Ba2NiGe (R3m, #160), neutral missing Ni atom (v_Ni), 28-atom cell, chemical potentials of the pure elements
functional: optPBE-vdW
remark: doubtful: it includes the strain energy of another functional's geometry
formation enthalpy: 0.73 eV

Ti2CSb(11-20) surface (R-3m, #166), film thickness 4.8 Å
functional: r²SCAN+rVV10
calculated E_gap: 0.00 eV

Hf2Se3 (Cc, #9), S at the Se position (S_Se) (site 3 of 6), 1 of 24 replaced
functional: optB88-vdW
remark: doubtful: it includes the strain energy of another functional's geometry
ΔE_sub: -0.85 eV

ZrNbSi2As2 (P4mm, #99), neutral native Si interstitial (Si_i), 24-site supercell
functional: HSE06
density of states within about 0.4 eV of the Fermi energy: 0.254 states/eV per atom